Calculated properties

Substitutional Cd on the Ru site at the (111) intrinsic stacking fault in ruthenium (Fm-3m, #225) was studied in r²SCAN (VASP) (remark: this method missed its lab check; the reference site may not be converged), where its change in the fault energy per 1% of sites (estimated for a dilute random solution) equals 31.1 mJ/m².
Li2CdGe (Fm-3m) (r2SCAN structure) was studied in PBEsol (remark: the lattice has imaginary phonons at 295 K in one or more functionals), where its ballistic conductance per area (across the (001) plane) equals 0.624 ×10¹⁵ S/m², its ballistic conductance per area (across the (110) plane) equals 0.685 ×10¹⁵ S/m² and its ballistic conductance per area (across the (111) plane) equals 0.692 ×10¹⁵ S/m².
An O atom (bonded to 1 In and 2 Ga; 3.87 Å from the defect) at an O vacancy holding one H (charge +1; as H on metal; the missing O was bonded to 1 In and 2 Ga; nearest metals Ga at 1.8 Å, Ga at 2.0 Å, In at 2.5 Å, In at 3.2 Å and Zn at 3.2 Å) in a-InGaZnO4 (cooling rate 270 K/ps) was studied in r²SCAN (remark: such values missed their lab check; a learned potential made the glass; includes a lasting rearrangement of the glass), where its quadrupole coupling C_Q of ¹⁷O equals 6.40 MHz and its field-gradient asymmetry η equals 0.25.
Within ωB97M-V//ωB97X-D3(BJ), the gas-phase dissociation SiMe(OH)3 → SiMe(OH)2 + OH (remark: not checked against measurements) is found to have a bond dissociation energy at 0 K of 5.85 eV.
Within r²SCAN, Cl migration by the interstitial mechanism in rutile GeO2 (P42/mnm) (path: the lowest for long-range travel along one line, charge +1) (remark: a rival form or path lies close; not checked against measurements) is found to have a migration volume (positive if pressure raises the barrier) of -2.6 Å³, a slope of the migration barrier with tensile biaxial strain in the (001) plane of 129 meV/%, a slope of the migration barrier with tensile strain under uniaxial stress along [100] (minimum over orientations) of -8 meV/% and a slope of the migration barrier with tensile strain under uniaxial stress along [100] (maximum over orientations) of 76 meV/%.
a neutral Ca atom interacting with a neutral Se atom in vacuum (lowest potential curve found, separated-atom asymptote set to zero) was studied in scalar-relativistic ωB97M-V (remark: not checked against measurements), where its interaction energy (2 Å apart) equals -0.837 eV and its interaction energy (2.2 Å apart) equals -2.467 eV.
a freestanding Hf0.5Zr0.5O2 membrane with (011) faces and 8 cation layers, derived from the polar oIII polymorph (Pca2_1) (P along c, Hf and Zr ordered on alternate planes, adsorption of 1 × (F⁻ on the positive side, H⁺ on the negative side) per 37 Å²) was studied in r²SCAN+rVV10 (remark: not checked against measurements; rough, as the bare film leaves this phase), where its energy change from the bare film (per pair of charges put on the faces, taking up HF, negative if favorable) equals -1.920 eV.
Within HSE06 on r²SCAN+rVV10 geometries, P42/nmc-phase ZrO2 whose cation sites are 3.12% Sr and whose O sites are 1.56% vacant, the vacancies compensating the dopant (coherent with the (001) plane of the polar phase at 0% biaxial strain, in its own most stable orientation, one SQS supercell (Zr31SrO63)) (remark: not checked against measurements) is found to have a theoretical band gap (counting any defect levels) of 5.5 eV.